DFT results

| compound | symmetry | case | measured | method | result |
|---|---|---|---|---|---|
| Cr₄ZnGeC₂ | P6̄m2, no. 187 | - | - | DFT (PBEsol) | average volume per atom 10.8 A^3/atom |
| MoRu₂Al | Fm3̄m, no. 225 | at the lattice parameters of NbRu₂Al | - | optB88-vdW | elastic constant C44 86.99 GPa; Poisson's ratio (Voigt–Reuss–Hill average) 0.368; longitudinal sound velocity v_l (polycrystalline) 5.642 km s⁻¹; S-wave velocity of the polycrystalline material 2.579 km s⁻¹; Debye temperature from elastic constants 352.6 K |
| Ta3VO10 | Amm2 | on the lattice of Ta3NbO10 | - | PBEsol0 | computed lowest direct bandgap 3.685 eV |
| NbMnFe4 | P-6m2 | - | - | DFT (PBEsol) | degree of spin polarisation around E_F -0.35 %; maximum local spin moment 2.957 Bohr magnetons |
| Mg₃ZnO₄ | Pm3̄m, no. 221 | +2.4% uniaxial strain parallel to [111] | - | DFT (PBEsol) | average volume per atom 9.6 A^3/atom |
| Ge7Si | Amm2 | - | - | DFT (PBE) | ΔE_f 0.01 eV atom⁻¹ |
| RhIr₃O₈ | Cmmm, no. 65 | - | - | DFT (PBE) | computed E_g 0.00 eV |
| HfSnSi2O8 | I-4m2 | -1% biaxial strain in the (001) plane | - | DFT (PBEsol) | strain along the (001) plane normal 0.669 % |
| VN | Fm3̄m, no. 225 | at the lattice parameters of NbN | - | WC | net spin moment 0.44 μ_B/atom |
| Sr₂TiRuO₆ | P4/mmm, no. 123 | external pressure of 3 GPa | - | AM05 | DOS within ~0.2 eV of E_F 0.379 states/eV per atom; degree of spin polarisation around E_F 8.02 %; maximum local spin moment 0.151 Bohr magnetons |
| W₃MoO₁₂ | Pmm2, no. 25 | -3% isotropic strain within the (001) plane | - | PET-OMat-S (machine-learned potential) | average volume per atom 13.9 A^3/atom |
| Co₃NiSi₈ | Cmmm, no. 65 | - | - | DFT (PBEsol) | lattice parameter a 7.519 Å; unit-cell edge length b 10.65 Å; c lattice constant 3.764 Å; mass per unit volume 5.069 g/cm³; ⟨d_NN⟩ 2.294 Å |
| MnInFeO₄ | Imma, no. 74 | - | - | PBE+U | lattice parameter a 6.195 Å; unit-cell edge length b 6.380 Å; c lattice constant 8.927 Å |
| beta-Si₃N₄ | - | - | density 3200 kg/m³, or 3.2 g/cm³ (β), a = 7.608, c = 2.91 Å (β) | DFT (PBEsol) | mass per unit volume 3.179 g/cm³; ⟨d_NN⟩ 1.736 Å; lattice parameter a 7.625 Å; c lattice constant 2.910 Å; closest interatomic contact involving silicon 1.733 Å |
| In2Ga3P5 | R3m | - | - | DFT (PBEsol) | average electron effective mass 0.11 m_0 |
| Hg₂SnS₃ | P3̄m1, no. 164 | at the lattice parameters of Cd₂SnS₃ | - | HSE06 hybrid DFT | computed E_g 0.00 eV |